Computed values

| Crystal | Space group | Case | Method | Remark | Result |
|---|---|---|---|---|---|
| adlayer of dmbd on Al-terminated RuAl(100) | - | 1.61 nm² cell, dmbd: 2,3-dimethylbutadiene | rev-vdW-DF2 | - | work function of the adsorbate-covered surface at 0.6 per nm² 3.46 eV; q_Bader per adsorbate (average, 0.6 nm⁻²) -1.54 e; work function of the adsorbate-covered surface at 1.2 per nm² 3.51 eV; q_Bader per adsorbate (average, 1.2 nm⁻²) -1.53 e; work function of the adsorbate-covered surface at 1.9 per nm² 3.53 eV; q_Bader per adsorbate (average, 1.9 nm⁻²) -1.51 e |
| molybdenum monophosphide | P-6m2 | self-supporting film (orientation (10-10), thickness 0.56 nm), P-terminated upper face, dissimilar lower face, 4 atomic layers | r2SCAN | this method missed its lab check on elements' work functions | average work function of the top and bottom surfaces 4.79 eV |